crystal	space group	method	remark	energy of formation [eV per atom]
Ti2N2Se	P-3m1	RPA@r2SCAN	-	-1.31
Hf4AuGa	I422	revTPSS	-	-0.38
ordered Hg0.75Cd0.25S0.5Se0.5	Cmm2	DFT-LDA	-	-0.32
TiNbMn2	P4/mmm	r2SCAN meta-GGA	-	-0.07
CaSnSeTe	Pmm2	DFT-LDA	doubtful: it includes the strain energy of another functional's geometry	-1.11
Al6NP5	Pmm2	DFT (PBEsol)	-	-0.61
Ba2GaAl	R3m	SCAN	doubtful: it includes the strain energy of another functional's geometry	-0.37
Zr8Ni3Ge	P422	PET-OMat-S (machine-learned potential)	-	-0.40